Simulation summary

According to r²SCAN, Ba₂RhO₃F (P4/nmm, No. 129) (remark: may be too low, without LO-TO splitting) has a max. phonon frequency of 610 cm⁻¹.
According to r2SCAN + SOC, electron transport in chalcopyrite-type CuPN₂ has an absolute Seebeck coefficient S(T = 300 K) at doping level N = 1e+18 cm⁻³ of -383 μV K⁻¹, an absolute Seebeck coefficient S(T = 300 K) at doping level N = 1e+19 cm⁻³ of -194 μV K⁻¹ and an absolute Seebeck coefficient S(T = 300 K) at doping level N = 1e+20 cm⁻³ of -60 μV K⁻¹.
According to r²SCAN, Ag₂CdGeS₄ (Pna2₁, No. 33) (absolute temperature 300 K) has an intragranular κ_lat along the a axis (grain size 100 nm) of 0.36 W/(m K), a lattice thermal conductivity along the b axis within a single 100 nm grain of 0.40 W/(m K) and a phonon thermal conductivity in the c direction inside one 100 nm grain of 0.41 W/(m K).
At the r²SCAN level, Mn₃Pt (P4̄m2, No. 115) shows a linear thermal expansion coefficient α_a at room temperature of 10.9 ppm/°C, a coefficient of linear thermal expansion (CLTE) parallel to b at room temperature of 10.9 ppm/°C and a linear thermal expansion coefficient along the c axis at room temperature of 16.7 ppm/°C.
At the r²SCAN level, Zr2FePtBi2 (I-42d) shows a F_vib including zero-point energy at 50 K of 27 meV per atom, a F_vib including zero-point energy at 100 K of 22 meV per atom, a F_vib including zero-point energy at 200 K of 1 meV per atom, a F_vib including zero-point energy at 298 K of -31 meV per atom, a F_vib including zero-point energy at 600 K of -174 meV per atom and a F_vib including zero-point energy at 1000 K of -423 meV per atom.
According to r²SCAN, Ca₂InRuO₆ (P2₁/c, No. 14) has a max. phonon frequency of 731 cm⁻¹, a centroid of the phonon DOS of 332 cm⁻¹, a first-moment Debye temperature of 636 K, a largest frequency gap in the phonon band structure of 76 cm⁻¹, an energy of zero-point lattice vibrations of 61.7 meV per atom and a heat capacity per unit mass at constant volume and 298 K of 0.504 J g⁻¹ K⁻¹.
According to r2SCAN + SOC, hole-type charge carriers in Ba₃Mo₂O₉ (R3̄c, No. 167) (remark: The holes are so heavy that they may hop rather than move in bands, which the calculation assumes) has an absolute Seebeck coefficient S(T = 900 K) at doping level N = 1e+18 cm⁻³ of 804 μV K⁻¹, an absolute Seebeck coefficient S(T = 900 K) at doping level N = 1e+19 cm⁻³ of 606 μV K⁻¹, an absolute Seebeck coefficient S(T = 900 K) at doping level N = 1e+20 cm⁻³ of 408 μV K⁻¹ and an absolute Seebeck coefficient S(T = 900 K) at doping level N = 1e+21 cm⁻³ of 211 μV K⁻¹.
According to r²SCAN, Zr₂Te (Pnma, No. 62) (absolute temperature 600 K) has a frequency ω at which the normalized cumulative κ_L of 100 nm grains reaches 50% of 60 cm⁻¹ and a frequency ω at which the normalized cumulative κ_L of 100 nm grains reaches 90% of 127 cm⁻¹.
At the r2SCAN+U level, Ti3V2O9 (C2/c) (at 300 K) shows a frequency ω at which the normalized cumulative κ_L of 100 nm grains reaches 50% of 104 cm⁻¹ and a frequency ω at which the normalized cumulative κ_L of 100 nm grains reaches 90% of 273 cm⁻¹.
According to r²SCAN, CsNaTiO₃ (Cmcm, No. 63) (absolute temperature 300 K) has a force from third-order IFCs as % of that from second-order IFCs at classical thermal displacements of 17, a 4ph percentage of the scattering rate of heat-carrying modes of 11 and a Wigner coherence term as a percentage of total κ_L of 7.
According to r2SCAN+rVV10 and HSE06, MnInAlSe₄ (I4̄, No. 82) has an electronic part of the relative permittivity (ε_el) of 5.75, a lattice contribution to the permittivity ε_latt of 2.85, an optical refractive index of 2.40, a birefringence of 0.005, a below-bandgap Fresnel reflectance of 0.169 and an α_el of 27.1 Å³ per formula unit.
According to r2SCAN+rVV10 and r2SCAN, CH₃O₃PSn (P2₁/c, No. 14) has an electron Fröhlich coupling constant of 3.01, an e⁻ polaron binding energy of 136 meV, a polaron mass for electrons of 1.8 m_0 and an average LO phonon energy of 43 meV.
According to r²SCAN, scheelite-type HfSiO₄ (I4₁/a, No. 88) (absolute temperature 600 K) has a force from third-order IFCs as % of that from second-order IFCs at classical thermal displacements of 16, a 4ph percentage of the scattering rate of heat-carrying modes of 5 and a Wigner coherence term as a percentage of total κ_L of 7.
At the r2SCAN + SOC level, hole-type charge carriers in tetragonal perovskite SrTaO₂N (remark: The undoped crystal's own electrons and holes change the coefficient by 10 μV/K or more up to 10¹⁸ per cm³ at 900 K, and the second set's often at heavier doping and lower temperature too. Those values hang on the gap, and on giving electrons and holes the same relaxation time. r2SCAN usually makes a gap too narrow. HSE06 gives these bands a gap of 1.94 eV) shows an absolute Seebeck coefficient S(T = 900 K) at doping level N = 1e+18 cm⁻³ of 654 μV K⁻¹, an absolute Seebeck coefficient S(T = 900 K) at doping level N = 1e+19 cm⁻³ of 477 μV K⁻¹, an absolute Seebeck coefficient S(T = 900 K) at doping level N = 1e+20 cm⁻³ of 287 μV K⁻¹ and an absolute Seebeck coefficient S(T = 900 K) at doping level N = 1e+21 cm⁻³ of 126 μV K⁻¹.
At the r²SCAN level, HoNiSb (F-43m) (at 300 K) shows a frequency ω at which the normalized cumulative κ_L of 100 nm grains reaches 50% of 85 cm⁻¹ and a frequency ω at which the normalized cumulative κ_L of 100 nm grains reaches 90% of 147 cm⁻¹.
At the r²SCAN level, Ba5(BO3)3(CN) (C2221) shows an electronic part of the relative permittivity (ε_el) of 3.08, a lattice contribution to the permittivity ε_latt of 8.63, an optical refractive index of 1.76, a birefringence of 0.027, a below-bandgap Fresnel reflectance of 0.075 and an α_el of 30.3 Å³ per formula unit.